Computed values

CsSrBiBr₆ in P312, (112̄0) face, 7.6 Å thick film
functional: DFT (r2SCAN)
theoretical smallest valence-to-conduction band gap at the same k-point: 3.938 eV

Rh₂CoAl₃ in P4/mmm, (101) face, 11.1 Å thick film
functional: MACE-MPA-0 (machine-learned potential)
surface energy σ: 2.39 J/m²

orthorhombic LaYO3 in Pnma, Pb substituting for Y, 1 in 8
functional: DFT (LDA)
remark: doubtful: it includes the strain energy of another functional's geometry
substitution energy: 7.60 eV

Al₂C in P6₃/mmc, neutral C monovacancy (V_{C}), 54-atom host supercell
functional: DFT (r2SCAN)
average displacement of first-nearest-neighbor atoms away from the defect site: 0.089 angstrom
largest atomic shift in the host crystal: 0.095 angstrom

NiAuTe₄ in P2/m, neutral H interstitial (Hᵢ), 24-atom supercell, elemental reference states
functional: DFT-PBEsol
defect formation energy: 0.59 eV

NbPd₂Al in P4/mmm, substitutional Hg impurity at the Al site (Hg_{Al}), 1 out of 8
functional: DFT-PBEsol
substitution energy: 1.92 eV

BaPtN in P4₂/mmc, neutral Pt monovacancy (V_{Pt}), 24-atom supercell, elemental reference states
functional: hybrid DFT (HSE06)
remark: doubtful: it includes the strain energy of another functional's geometry
defect formation energy: 2.73 eV

In₂SeS in Pmn2₁
functional: HSE12
theoretical bandgap: 2.38 eV